First-principles data

| crystal | space group | case | theory | result |
|---|---|---|---|---|
| HfO2: monoclinic HfO2 with 1 N, 1 Si and 1 H added, and 1 O removed, in charge state +2, structure e8befc | - | - | PBEsol | energy change from the start -1.56 eV |
| EuSF | P4/nmm, No. 129 | - | a learned potential, on slabs that it relaxed and DFT didn't | mean surface energy γ of the equilibrium morphology (slabs relaxed by ML force field, not by DFT) 0.85 J/m2; Wulff area fraction of the main facet family from slabs relaxed with a machine-learning potential but not with DFT 31 %; flatness of the Wulff construction from slabs optimized with a machine-learned interatomic potential and not with DFT 1.24; equilibrium morphology elongation (slabs optimised with an ML potential, not with DFT) 1; equilibrium morphology sphericity (slabs optimised by ML potential, not by DFT) 0.92 |
| (0001)-oriented MgNi2GaGe surface | P3m1, No. 156 | no spin | r2SCAN meta-GGA | E_surf 1.43 J/m2 |
| perovskite KMgF3 | Pm-3m, No. 221 | - | r2SCAN+rVV10 | formation energy per atom -3.62 eV atom⁻¹ |
| ZrSnBr6 | R-3 | - | HSE06 hybrid DFT | computed VBM–CBM gap 2.40 eV |
| Al2O3: α-Al2O3 with 1 C and 2 H added, structure 7bd6e2 | - | - | PBEsol | energy change from the start 0.17 eV |
| BeAlB | F-43m | interstitial H | r2SCAN meta-GGA | H binding energy (one added atom) -2.10 eV; relaxation volume Ω_rel of an interstitial hydrogen atom 5.0 Å3; total magnetic moment of the cell with one extra H atom relative to the pristine cell 0.00 μB |
| TcO2 | P4_2/mnm, No. 136 | - | r2SCAN meta-GGA | shear modulus 69 GPa; elastic modulus 190 GPa |